First-principles data

* Ni₅Pt₃(112̄0) surface in R3m, slab thickness = 5.3 Å: PBEsol density of states within about 0.2 eV of the Fermi level 1.928 states/eV per atom, spin polarisation near the Fermi level -65.89 %, largest spin moment on one atom 0.928 μB
* Al₃Ga₄P₂As₅ in R3m: PBEsol (remark: doubtful: it relaxed to a cell whose proportions differ from the given one's by over 8%) calculated widest gap near the Fermi level 0.867 eV, calculated gap between filled and empty levels 0.867 eV
* Au4InSn2 in Pbam, (010) surface, 10.4 Å film: PBEsol density of states within about 0.2 eV of the Fermi level 0.362 states/eV per atom
* Ir₅Ti in Cmmm, V_Ti[0], 36 atoms/cell: r²SCAN density of states within about 0.4 eV of the Fermi level 0.831 states/eV per atom
* RhLaC₂ in P4₁, V_La[0], 32-atom supercell, referenced to the pure elements: HSE06 (remark: doubtful: it includes the strain energy of another functional's geometry) defect formation energy 5.98 eV
* MoTaC₂ in P4/mmm: MS-B86bl density of states within about 0.4 eV of the Fermi level 0.471 states/eV per atom
* SnNi₂Sb in Pmmn: r²SCAN density of states within about 0.4 eV of the Fermi level 0.470 states/eV per atom
* ordered In₂.₅Ga₀.₅S₄ in I4̄, V_S[0] (next to 1 Ga and 3 In), 28-atom supercell, referenced to the pure elements: r²SCAN defect formation energy 1.63 eV
* Cu₂Pd₅NiMg₈ in P2/m: r²SCAN volume 15.4 Å³/atom
* PdGeSe₃ in C2/m, I_Se (site 1 of 3), 1/18 substitution: PET-OMat-S (machine-learned potential) (remark: doubtful: it includes the strain energy of another functional's geometry) substitution energy 0.35 eV
* RhMn₅ in P6̄2m: WC density of states within about 0.2 eV of the Fermi level 1.223 states/eV per atom
* Ti₄GeN₃ in P6₃/mmc: PBEsol energy of formation -1.65 eV/atom
* SnRhCoSc in Pmmm: LDA net moment 0.15 μB/atom
* orthorhombic germanium(II) selenide, Cd_Ge, 1/16 substitution: HSE06 calculated widest gap near the Fermi level 1.252 eV, calculated gap between filled and empty levels 1.252 eV; vs lab value: undoped GeSe (orthorhombic, Pnma): band gap 1.16 eV
* W5Ag in Cmmm, (010) surface, 13.9 Å film: WC work function 3.91 eV
* RhLaP(110) surface in I4₁md, slab thickness = 4.3 Å: r²SCAN mean distance to the nearest neighbour 2.438 Å, distance between the film's outermost nuclei 2.955 Å, shortest distance between two atoms 2.205 Å